Computed values

compound & space group & system & functional & remark & result & lab value \\
\hline
Cu3VS4 & I-42m & neutral V vacancy, 32-atom cell & revTPSS & doubtful: the moment doesn't fit the electron count, so bands are partly filled on this k-mesh & net μ_spin per cell 0.565 Bohr magnetons; maximum local spin moment 0.029 Bohr magnetons & - \\
Ca2 H1 N1 & R-3m, no. 166 & (11-20) facet, film 14.1 angstroms in thickness & r2SCAN & - & ionization energy 2.96 eV & - \\
Cu2 Sn1 Te3 & Imm2, no. 44 & (100) facet, film 4.3 angstroms in thickness & r2SCAN & - & electron affinity χ 4.20 eV & - \\
Am1 F2 O2 Rb1 & R-3m, no. 166 & (11-20) facet, film 8.5 angstroms in thickness & r2SCAN & - & surface energy σ 0.38 J/m^2 & - \\
Hg1 S1 Se2 Zn2 & Cm, no. 8 & - & HSE06 & - & volume per atom 23.9 Å³ per atom & - \\
TiB & Cmcm & (100) surface, 6.5 Å film & rMS-RPBEl & - & calculated energy gap 0.00 eV & bulk TiB (Pnma): band gap 0 eV (a metal, no gap) \\
Bi1 La4 Sb3 & I4/mmm, no. 139 & tellurium atom occupying an antimony lattice site (Te_Sb) (site 2 of 2), on 1 of 12 sublattice sites & HSE06 & - & D(E) averaged from about 0.4 eV below to about 0.4 eV above E_F 0.135 states/eV per atom & - \\
MnRhNiAl & F-43m & (110) surface, 8.3 Å film & PBEsol & - & WF 4.77 eV & - \\
Ga6 Ni5 & Immm, no. 71 & (001) facet, film 17.8 angstroms in thickness & HSE06 & - & calculated energy gap 0.00 eV & - \\
Np1 Pt1 & Cmcm, no. 63 & (010) facet, film 10.3 angstroms in thickness & LDA & - & surface energy σ 1.39 J/m^2 & - \\
O2 Zr1 & Pnma, no. 62 & - & PBEsol & doubtful: two programs disagree under PBEsol & refractive index at 589 nm 2.180 & O2 Zr1 (cubic, Fm-3m): refractive index 2.16 \\
vacancy-ordered double perovskite Rb2HfCl6 & Fm-3m, no. 225 & neutral hafnium interstitial (Hf_i), 36-atom supercell & PBEsol & doubtful: the moment doesn't fit the electron count, so bands are partly filled on this k-mesh & calculated largest spacing between adjacent energy levels near the Fermi level 3.472 eV; calculated energy gap between occupied and unoccupied states 0.000 eV & - \\